First-principles data

r2SCAN+rVV10 gives the (100) surface of AsCl3 in P212121 a surface energy of 0.1 J/m2.

r2SCAN predicts that the (110) surface of MgGa2SnN4 in I-4 has a surface energy of 2.1 J/m2.

r2SCAN gives Ho1 Pt5 Si1(001) surface in P4/mmm, No. 123 a surface energy of 1.9 J/m2.

r2SCAN gives the (20-1) surface of Ni2Ta8O15 in C2/c a surface energy of 1.0 J/m2.

r2SCAN gives La1 Ni1 O6 Ru1 Sr1(001) surface in Pc, No. 7 (remark: may be polar) a surface energy of 1.5 J/m2.